Calculated properties

Task: estimate the PW91 result for Zn3HgTe4 (Amm2) (Imm2 order) (remark: doubtful: it includes the strain energy of another functional's geometry).
Answer: formation energy from the elements -0.4 eV/atom

Task: estimate the PET-OMAD-S (machine-learned potential) result for GeSb2SeTe3 (Imm2).
Answer: formation energy from the elements 0.0 eV/atom